Computed values

compound  symmetry  system  theory  result  expt.
YGeI  P-3m1  -  r²SCAN  net magnetic moment μ 0.0 μB/atom  -
radium strontium germanide (RaSrGe)  Pnma  -  r²SCAN  net magnetic moment μ 0.0 μB/atom  -
rock-salt europous oxide  -  -  r²SCAN  net magnetic moment μ 3.5 μB/atom  saturation moment per atom = 3.4 μB (rock-salt)
Y5SbTe4  I4/mmm  start: r²SCAN  G0W0@r2SCAN  G0W0 electron lifetime at 2 eV 3.4 fs; electron inelastic mean free path λ at 2 eV in the G0W0 approximation 1.3 nm; quasihole lifetime at 2 eV from one-shot GW 11.1 fs; G0W0 hole inelastic mean free path at 2 eV 5.6 nm; electron inelastic mean free path λ at 5 eV in the G0W0 approximation 0.6 nm  -